BaSr2CaSe4 (P2/m, #10) was studied in r2SCAN50, where its calculated widest band gap in the vicinity of the Fermi level equals 5.321 eV and its calculated gap between the highest occupied and lowest unoccupied levels equals 5.321 eV. Within LDA, a (001)-oriented surface of YP5 (P2_1/m, #11) (10.3 Å thick) is found to have a work function Φ of 4.16 eV. Within HSE06, a (110)-oriented surface of LaTa2Fe3 (P4/mmm, #123) (6.4 Å thick) is found to have a calculated band-gap energy of 0.00 eV. Fr2NaAsBr6 (Fm-3m) was studied in PET-MAD-S 1.6+D3(BJ) (machine-learned potential), where its bulk modulus K equals 24 GPa. Sr2RhAuN (P4/mmm) was studied in GAM, where its N(E) within ~0.4 eV of E_F equals 0.436 states/eV per atom. A (11-20)-oriented surface of Ta2NbCN2 (P3m1, #156) (5.9 Å thick) was studied in r²SCAN, where its N(E) within ~0.2 eV of E_F equals 0.519 states/eV per atom. Within PBEsol, MoCu4Ni3 (Pmm2, #25) is found to have a polycrystalline transverse sound velocity of 2.652 km/s and a θ_D from the mean sound velocity of 392.7 K. CsNaCd2Sb2 (P-3m1, #164) was studied in r²SCAN, where its a-axis length equals 4.879 angstrom and its c-axis length equals 9.565 angstrom. A neutral Ni vacancy (site 3 of 3) in PtNi5Al6 (P4/mmm) (48-atom cell, from the pure elements) was studied in r2SCAN+rVV10, where its formation enthalpy equals 1.30 eV. Within SevenNet-l3i5 (machine-learned potential), a (001)-oriented surface of ZrNiSi2 (Cmcm, #63) (5.7 Å thick) is found to have a surface energy per unit area of 1.33 J/m2. Si replacing As (site 3 of 3) in ScAs3S6 (P2_1/m, #11) (substituted fraction x = 1/12) was studied in r2SCAN+D3(BJ), where its ΔE_sub equals -0.20 eV. The (100) surface of Pt2Ag5 (C2/m) (8.9 Å film) was studied in PBEsol, where its surface energy per unit area equals 1.79 J/m2. Within PBEsol, Sn3P2Se6 (P-3) is found to have a shear modulus (VRH average) of 9.80 GPa, a modulus of elasticity (Hill average) of 27.06 GPa, a C11 of 49.81 GPa, a C12 of 33.78 GPa, a C13 of 27.91 GPa and a C33 of 61.41 GPa. FePd2Zn (P4/mmm, #123) was studied in SevenNet-l3i5 (machine-learned potential), where its bulk modulus K equals 138 GPa. A nanosheet of TaGaOCl4 (C2, #5) (3 monolayers) was studied in rVV10, where its calculated band-gap energy equals 1.91 eV. La2GeI2 (R-3m, #166) was studied in r2SCAN+D3(BJ), where its m_e* equals 0.47 mₑ. Within r2SCANh, Ag2InBSe4 (I-4, #82) is found to have a calculated widest band gap in the vicinity of the Fermi level of 1.530 eV and a calculated gap between the highest occupied and lowest unoccupied levels of 1.530 eV. The (001) surface of ZrSnO4 (C2/c) (5.7 Å film) was studied in r²SCAN, where its IP equals 5.83 eV. CuMnZrS4 (Imma, #74) was studied in HSE06, where its N(E) within ~0.4 eV of E_F equals 0.214 states/eV per atom, its spin polarization near the Fermi level equals 97.19 % and its largest local magnetic moment (spin contribution) equals 4.166 Bohr magnetons. Within HSE06, Hf substituting for Ti (next to 3 C) in Ti5Al2C2N (R-3m) (1 in 20) is found to have a ΔE_sub of 0.49 eV. A (11-20)-oriented surface of KPrS2 (R-3m, #166) (4.1 Å thick) was studied in HSE06, where its electron affinity equals 1.53 eV. A (11-20)-oriented surface of SrRhZnIn (R3m, #160) (6.6 Å thick) was studied in r²SCAN, where its calculated band-gap energy equals 0.00 eV. RuCo5Cu2 (Immm, #71) was studied in PBEsol, where its volume equals 11.0 Å³ per atom. Within r²SCAN, the (101) surface of Pd4Te (P-421c) (7.9 Å film) is found to have a nearest-neighbor distance averaged over all atoms of 2.614 angstrom, a film thickness measured between the outermost atomic centers of 7.858 angstrom and a minimum interatomic distance of 2.484 angstrom. Within HSE06, MgGa2GeN4 (I-42m) is found to have a calculated widest band gap in the vicinity of the Fermi level of 3.470 eV and a calculated gap between the highest occupied and lowest unoccupied levels of 3.470 eV. Ca4GeTe2S3 (C2, #5) was studied in r²SCAN, where its volume equals 26.8 Å³ per atom. A neutral Te antisite on the Sn site in SnGeTe3 (P-31m, #162) (supercell size: 30 atoms) was studied in HSE06, where its N(E) within ~0.4 eV of E_F equals 0.229 states/eV per atom. Within SevenNet-l3i5 (machine-learned potential), a (010)-oriented surface of Rb2HOCl (P2_1/m, #11) (6.6 Å thick) is found to have a surface energy per unit area of 0.23 J/m2. A (10-10)-oriented surface of YbAuSb (P6_3mc, #186) (4.0 Å thick) was studied in HSE06 (remark: doubtful), where its calculated band-gap energy equals 0.21 eV. A neutral Zn antisite on the Ga site in Ir2ZnGa (P4/mmm, #123) (32-site supercell, all Δμ = 0 relative to the elemental phases) was studied in HSE06 (remark: doubtful: it includes the strain energy of another functional's geometry), where its formation enthalpy equals 0.93 eV. Within PBEsol+SOC, the (100) surface of Fe2ZnAl (I-4m2) (3.6 Å film) is found to have a N(E) within ~0.2 eV of E_F of 0.825 states/eV per atom, a largest local magnetic moment (spin contribution) of 2.199 Bohr magnetons and a largest orbital moment magnitude on any atom of 0.060 Bohr magnetons. Within r²SCAN, Mg3ZnGe2Si2O12 (P1, #1) is found to have a volume of 10.6 Å³ per atom.